Computed values

compound; system; functional; remark; optical effective mass of the holes [m_e]; unscreened plasma energy [eV]
AlSb (F-43m) with Zn on 3.12% of the Al sites (5.4×10²⁰ cm⁻³); periodic array of neutral dopants, at the undoped r2SCAN+rVV10 lattice, no spin-orbit coupling; DFT (r2SCAN); the same calculation in HSE06 missed its lab check; 0.419; 1.33
diamond:B (Fd-3m host, 3.12% B occupancy of the C sites, 5.5×10²¹ dopants per cm³); periodic dopants in charge state q = 0, undoped lattice parameters from r2SCAN, w/o SOC; LAK on r2SCAN geometries; the same calculation in HSE06 missed its lab check; 0.563; 3.68